{"formula": "Sb2Se2Te", "case": "2D slab", "xc": "HSE06", "ionization potential (IP) [eV]": 5.9}
{"formula": "InAl2SbAs2", "sg": "Imm2", "case": "(100) surface, 6.3 Å film", "xc": "r2SCAN", "theoretical min. direct gap [eV]": 0.728}
{"formula": "demicheleite-(Br) (bismuth sulfobromide)", "sg": "Pnma", "case": "point defect S_Br^0, 24-atom host supercell, chemical potentials taken from the elemental phases", "xc": "LDA", "remark": "doubtful: it includes the strain energy of another functional's geometry", "formation enthalpy [eV]": 2.4}
{"formula": "ZrHf2Y", "sg": "Pmm2", "xc": "r2SCAN", "unit cell dimension a [Å]": 3.298, "b [Å]": 5.187, "lattice constant c [Å]": 5.764}